DFT results

NH3 adsorbed on Rh(111) precovered with 1.9 (MeCp) per nm², 1.57 nm² cell; rev-vdW-DF2 (remark: this method missed its lab check on clean surfaces); chemisorption or physisorption energy (negative if bound): -0.87 eV
anatase-phase TiO2 with 1 Ti replaced by P and 1 O replaced by N in a cell of 16 formula units, most stable arrangement identified, P1 cell fully relaxed at 0 GPa; r2SCAN+rVV10 (remark: not checked against measurements); average distance from Ti to its bonded neighbors: 1.939 angstrom; shortest Ti–ligand distance: 1.769 angstrom; effective coordination number of Ti: 5.7; largest titanium shift from the ideal position: 0.43 angstrom; average distance from P to its bonded neighbors: 1.570 angstrom; shortest P–ligand distance: 1.533 angstrom
monoclinic hafnium oxide, Cd substitutional on Hf, charge -1, spin 1/2, about C1 symmetry, nucleus: O with 3 Hf at 2.07 to 2.15 Å, 2.39 Å from the atom with the most spin; HSE06 (remark: this charge is never the stable one); ¹⁷O principal hyperfine coupling constant (smallest in magnitude): -0.83 MHz; intermediate-magnitude principal value of the ¹⁷O hyperfine tensor: -1.51 MHz; ¹⁷O A-tensor eigenvalue of largest magnitude: -94.0 MHz; core spin-polarisation contribution to A_iso(¹⁷O): 26.3 MHz
CH3CH2I* → C2H5* + I* on Mo(110) already carrying 3.6 × 10¹⁴ PF3/cm², 1.12 nm² of surface per periodic cell; r2SCAN+rVV10//rev-vdW-DF2 (remark: the same calculation in rev-vdW-DF2 missed its lab check on clean surfaces' barriers; further bonds break past the saddle); energy barrier for the surface reaction from the adsorbed initial state: 0.14 eV; activation energy of the reverse reaction from the separately adsorbed products: 2.33 eV; ETS(covered) − ETS(clean), both relative to the gas phase: -0.35 eV
reaction Co(tmeda)Cl2* + Si(CH3)3* → Co(tmeda)Cl* + SiCl(CH3)3* on Co(0001), tmeda: tetramethylethylenediamine; r2SCAN+rVV10//rev-vdW-DF2 (remark: the same calculation in rev-vdW-DF2 missed its lab check; a bond is so stretched that an adsorbate may be little more than its pieces; the barrier may be far too high, as the path may not begin at the reactant's lowest pose; the path may not begin at the reactant's pose; only an estimate, as no saddle converged); energy barrier measured from the isolated adsorbed reactants: 2.35 eV
SiO2 on 4H-SiC(1-100), Si atom (bonded to 2 O at 1.64 to 1.66 Å, 1 C at 1.97 Å and 1 Si at 2.48 Å; 1.4 Å from the defect's centre; 1.6 Å into the amorphous SiO2 from the interface) at an O vacancy (charge 0; 2.6 Å into the amorphous SiO2 from the interface) in a stack; r2SCAN ΔSCF on HSE06 geometries (remark: atoms' shifts narrowly missed their lab check; one small model of the interface; the frozen core made Si's shifts 12% too large in test molecules); EB(Si 2p, with defect) − EB(Si 2p, same atom without defect): -0.53 eV
vanadium on Mo's site beside O on Se's site in free-standing monolayer 2H-MoSe2; HSE06 (remark: such sites, shapes and spins missed their lab check); d(V–O) to the nearest neighbour at q = 0: 1.91 angstrom; Bader charge of the V atom in charge state 0: 1.45 e; d(O–V) to the nearest neighbour at q = 0: 1.91 angstrom; Bader charge of the O atom in charge state 0: -1.13 e; net spin magnetic moment (q = -1): 0.0 μ_B; d(V–O) to the nearest neighbour at q = -1: 1.95 angstrom
reaction in water of the H2PO4⁻ anion with the silicon nitride model compound Si(NH2)2(OH)-NH2 to break the Si–N bond, 1 M etchant, 3 more waters treated explicitly, associative channel; B3LYP-D4/C-PCM (remark: this method missed its lab check; ωB97M-V's Si-N barriers are far below those from measured etch rates); ΔG(lower → upper point) at T = 25 °C using the barrier-determining pair from ωB97M-V: 23.5 kJ mol⁻¹
silicon carbide [F-43m, #216], under (001)[100] shear, all other stress components relaxed; r2SCAN; effective elastic constant of the slowest sound wave at shear strain γ = 35%: 7.9 GPa
amorphous In-Zn oxide (In:Zn = 2:1), Zn atom (neighbours O at 1.92, 1.94 and 2.02 Å; H at 1.62 Å; nearest metal Zn at 2.61 Å; 1.62 Å from the defect) at interstitial H (charge -1; as H on metal; nearest metals Zn at 1.6 Å, Zn at 1.7 Å, In at 2.9 Å, In at 3.3 Å and Zn at 3.6 Å); HSE06 on r2SCAN geometries (remark: such values missed their lab check; a learned potential made the glass; usually not the lowest form at this charge; includes a lasting rearrangement of the glass); C_Q (e²qQ/h) of ⁶⁷Zn: 14.2 MHz; quadrupolar asymmetry: 0.43
H diffusion along the (10-13)[1-210] symmetric tilt grain boundary in hcp Ru; RPBE (remark: the same calculation in r2SCAN missed its lab check); diffusion activation energy along [1-210], including any defect formation: 0.37 eV; diffusion activation energy along [30-3-2], including any defect formation: 0.85 eV; change in diffusion activation energy from bulk to boundary (direction of lowest activation energy): -0.13 eV; Qgb,min − Q_bulk + E_seg: -0.35 eV
aqueous cleavage of the Si-P bond in SiH2(OH)-PH2 (cluster model of phosphorus-doped silicon) by NH2O⁻, 1 M etchant, 3 more waters treated explicitly, associative channel; PBE0-D3(BJ)/SMD//B3LYP-D4 (remark: this method missed its lab check); product-complex free energy at 25 °C, referenced to the free reactants: -64.0 kJ mol⁻¹
reaction Ir(chd)* → Ir* + chd* on Ir(211), chd: 1,3-cyclohexadiene; harmonic transition-state theory on rev-vdW-DF2 (remark: this method missed its lab check on barriers; the barrier may be too low, as DFT didn't follow the whole path; the barrier may be far too high, as the path may not begin at the reactant's lowest pose; the saddle is mainly another motion than the bond's breaking); log₁₀ of the forward rate constant kf (s⁻¹) at 200 °C: 2.0; log₁₀ of the forward rate constant kf (s⁻¹) at 300 °C: 3.9; log₁₀ of the forward rate constant kf (s⁻¹) at 400 °C: 5.2; log10 of the backward rate constant in site⁻¹ s⁻¹ at 300 °C and unit coverages: 3.2
Ti(N(CH3)2)2Cl2 adsorbed on Si-terminated C54-TiSi2(111) precovered with 13.9 H per nm², 1.36 nm² cell; rev-vdW-DF2 (remark: this method missed its lab check on clean surfaces; the surface itself rearranges; may include a further rebuilding of the surface); chemisorption or physisorption energy (negative if bound): -0.67 eV
adsorbed C2H4 on Si(111):Cl with every surface Si site bearing one Cl, molecular adsorbate, areal density 0.87 nm⁻²; r2SCAN+rVV10; E_def,surf: 0.00 eV; E_def(adsorbate): 0.00 eV; interaction energy between the distorted adsorbate and distorted surface: -0.16 eV; nonlocal correlation contribution to the adsorption energy (dispersion): -0.10 eV; ΔE_ZPE on adsorption: 0.02 eV; top harmonic vibrational wavenumber of the adsorbate: 3222 cm-1
hydroxylated α-cristobalite SiO2(101) (single silanols, 4.9 OH/nm²), reaction O-Ta(NMe2)4* + H2S → O-Ta(NMe2)3(SH)* + HNMe2 (co-reactant's ligand exchange; following O-H* + Ta(NMe2)5 → O-Ta(NMe2)4* + HNMe2; the grafted Ta is bonded to one O of the surface), calculated in a cell of 1.63 square nanometers; transition-state theory on HSE06-D3(BJ)//r2SCAN+rVV10 with a ωB97M-V cluster correction (remark: r2SCAN+rVV10 missed its lab check on barriers; a lower path may exist); log10 of the gas-surface reaction rate per available site (s⁻¹) at a reactant partial pressure of 1 Torr and 100 °C: 4.1; log10 of the gas-surface reaction rate per available site (s⁻¹) at a reactant partial pressure of 1 Torr and 200 °C: 3.7; log10 of the gas-surface reaction rate per available site (s⁻¹) at a reactant partial pressure of 1 Torr and 300 °C: 3.4; log10 of the gas-surface reaction rate per available site (s⁻¹) at a reactant partial pressure of 1 Torr and 400 °C: 3.2; decadic logarithm of the unimolecular rate constant (s⁻¹) for reaction of the adsorbed complex at 100 °C: 8.4; decadic logarithm of the unimolecular rate constant (s⁻¹) for reaction of the adsorbed complex at 200 °C: 9.1